Calculated properties

r²SCAN gives the Zn-Ti-In compound ZnTi4In5 [No. 123] a density of 7.218 g/cm³, a mean distance to the nearest neighbour of 2.985 Å, a lattice constant a of 2.998 Å, a lattice constant c of 21.26 Å and a mean distance from the Ti site to its 12 nearest neighbours of 2.994 Å.
PBEsol gives Mg3Se2Te4Zn3 [No. 156] a density of 4.587 g/cm³, a mean distance to the nearest neighbour of 2.595 Å, a lattice constant a of 4.304 Å, a lattice constant c of 21.16 Å and a mean distance from the Zn site to its 4 nearest neighbours of 2.622 Å.
r²SCAN predicts that cadmium tin phosphide (CdSnP2) [No. 38] has a density of 4.717 g/cm³, a mean distance to the nearest neighbour of 2.506 Å, a lattice constant a of 8.385 Å, a lattice constant b of 8.329 Å and a lattice constant c of 11.82 Å. Measurements on CdSnP2 (chalcopyrite, I-42d) find a density of 4.853 g/cm³ (X-ray).
r²SCAN gives tungsten arsenide (WAs) [No. 129] a density of 13.67 g/cm³, a mean distance to the nearest neighbour of 2.562 Å, a lattice constant a of 3.270 Å, a lattice constant c of 5.879 Å and a mean distance from the As site to its 14 nearest neighbours of 2.923 Å.
rVV10 gives GeMnSe4 [No. 12] (AFM stacking of FM (010) layers) a density of 5.559 g/cm³ and a mean distance to the nearest neighbour of 2.518 Å.
r²SCAN gives hafnium ruthenium antimonide (Hf3Ru4Sb) [No. 166] a density of 13.24 g/cm³, a mean distance to the nearest neighbour of 2.770 Å, a lattice constant a of 4.536 Å and a mean distance from the Hf site to its 8 nearest neighbours of 2.782 Å.
r²SCAN gives PtRhNiAl3 [Cmmm] a density of 9.227 g/cm³ and a mean distance to the nearest neighbour of 2.543 Å.
r2SCAN+D3(BJ) gives molybdenum fluoride (MoF6) [No. 162] a density of 3.659 g/cm³, a mean distance to the nearest neighbour of 1.836 Å, a lattice constant a of 4.886 Å, a lattice constant c of 4.609 Å and a mean distance from the Mo site to its 6 nearest neighbours of 1.836 Å. Experiment gives MoF6 (orthorhombic, Pnma) a density of 3.519 g/cm³ (77.16 K).
HSE06+D3 predicts that C28F14S2 [No. 2] has a density of 1.999 g/cm³, a mean distance to the nearest neighbour of 1.372 Å, a lattice constant a of 9.453 Å, a lattice constant b of 10.82 Å, a lattice constant c of 12.39 Å and a mean distance from the F site to its first shell of neighbours of 1.335 Å.
PBEsol predicts that Mn2Cu9Sb [P4/mmm] has a density of 8.774 g/cm³, a mean distance to the nearest neighbour of 2.557 Å, a lattice constant a of 3.756 Å, a lattice constant c of 10.78 Å and a mean distance from the Cu site to its 12 nearest neighbours of 2.619 Å.
r²SCAN gives cesium silver fluoride (CsAgF4) [No. 123] a density of 4.716 g/cm³, a mean distance to the nearest neighbour of 2.212 Å, a lattice constant a of 4.179 Å, a lattice constant c of 6.387 Å and a mean distance from the Ag site to its 6 nearest neighbours of 2.048 Å.
r²SCAN predicts that ruthenium palladium arsenide (RuPdAs) [No. 216] has a density of 9.891 g/cm³, a mean distance to the nearest neighbour of 2.488 Å, a lattice constant a of 5.745 Å and a mean distance from the As site to its 8 nearest neighbours of 2.488 Å.
r²SCAN predicts that Hg3S2Se [No. 115] (P-4m2 atomic arrangement with 44% mixed pairs) has a density of 7.548 g/cm³, a mean distance to the nearest neighbour of 2.594 Å, a lattice constant a of 4.261 Å and a lattice constant c of 18.05 Å.
r²SCAN predicts that the Ba-Bi compound Ba5Bi4 [No. 64] has a density of 6.458 g/cm³, a mean distance to the nearest neighbour of 3.456 Å, a lattice constant a of 18.18 Å, a lattice constant b of 9.260 Å, a lattice constant c of 9.305 Å and a mean distance from the Bi site to its first shell of neighbours of 3.521 Å.
HSE06 predicts that lanthanum tungsten nitride (LaWN3) [No. 12] has a density of 7.638 g/cm³, a mean distance to the nearest neighbour of 1.988 Å, a lattice constant a of 14.20 Å, a lattice constant b of 3.660 Å, a lattice constant c of 6.105 Å and a β of the conventional cell of 91.12 °.
HSE06 gives K2NaLaF6 [P4/mcc] a density of 3.190 g/cm³, a mean distance to the nearest neighbour of 2.403 Å, a lattice constant a of 6.249 Å and a lattice constant c of 9.441 Å.
r²SCAN gives MgNi2 [Pnma] a density of 6.361 g/cm³, a mean distance to the nearest neighbour of 2.478 Å, a lattice constant a of 5.143 Å, a lattice constant b of 3.742 Å, a lattice constant c of 7.688 Å and a mean distance from the Ni site to its 12 nearest neighbours of 2.586 Å.
HSE06 gives SSe2Te5Zn8 [No. 25] a density of 5.343 g/cm³, a mean distance to the nearest neighbour of 2.522 Å, a lattice constant a of 4.207 Å, a lattice constant b of 16.85 Å, a lattice constant c of 5.924 Å and a mean distance from the Zn site to its 4 nearest neighbours of 2.577 Å.
r2SCAN+D3(BJ) gives BCl5H3NPbSi [No. 11] a density of 2.851 g/cm³, a mean distance to the nearest neighbour of 1.760 Å, a lattice constant a of 7.738 Å, a lattice constant b of 6.990 Å, a lattice constant c of 9.488 Å and a β of the conventional cell of 91.35 °.
PBEsol predicts that fcc Cu has a density of 9.295 g/cm³, a mean distance to the nearest neighbour of 2.523 Å, a lattice constant a of 3.568 Å and a mean distance from the Cu site to its 12 nearest neighbours of 2.523 Å. Measurements on Cu (Fm-3m) find a density of 8.9 g/cm³ (fcc, 298 K) and a = 3.61 Å (cubic).
PBEsol gives hafnium cobalt palladium germanide (Hf2CoPd3Ge3) [No. 38] a density of 11.28 g/cm³, a mean distance to the nearest neighbour of 2.560 Å, a lattice constant a of 3.928 Å, a lattice constant b of 10.64 Å, a lattice constant c of 6.714 Å and a mean distance from the Hf site to its 11 nearest neighbours of 2.910 Å.
PBEsol gives the Pt-Cu compound Pt3Cu7 [No. 8] a density of 13.59 g/cm³, a mean distance to the nearest neighbour of 2.519 Å, a lattice constant a of 15.57 Å, a lattice constant b of 2.674 Å, a lattice constant c of 6.208 Å and a β of the conventional cell of 103.0 °.
r²SCAN predicts that Cd3Al2P4 [C2/c] has a density of 4.321 g/cm³, a mean distance to the nearest neighbour of 2.423 Å, a lattice constant a of 10.95 Å, a lattice constant b of 11.11 Å, a lattice constant c of 6.543 Å and a β of the conventional cell of 95.45 °.
r2SCAN+D3(BJ) gives S2Se5TeZr4 [No. 156] a density of 5.178 g/cm³, a mean distance to the nearest neighbour of 2.664 Å, a lattice constant a of 3.775 Å and a mean distance from the Zr site to its 6 nearest neighbours of 2.685 Å.